Calculated properties

With HSE06 ΔSCF on r2SCAN+rVV10 geometries, we obtain for a surface Hf atom (bonded to 6 O, and to S of the adsorbate; 1.8 Å below the adsorbate-free surface's top heavy atom) beside intact adsorbed PhSH on hydroxylated (-111) surface of monoclinic HfO2 with 2.3 terminal and 2.3 bridging OH groups per nm² (0.76 nm⁻² coverage) (remark: its lab check passed, but had no case like this; less sure for a transition metal in a compound) a Hf 4f7/2 core-level shift with respect to the substrate line of 0.05 eV.